{"compound": "Zr₂TaRh", "space_group": "P4/mmm", "system": "W at the Ta position, 1 in 8", "method": "r2SCAN", "D(E) averaged from about 0.4 eV below to about 0.4 eV above E_F [states/eV per atom]": 0.783}
{"compound": "Mg6IrZn", "space_group": "I4/mmm", "system": "Cd substituting for Zn, 1 in 9", "method": "optB88-vdW", "D(E) averaged from about 0.4 eV below to about 0.4 eV above E_F [states/eV per atom]": 0.298}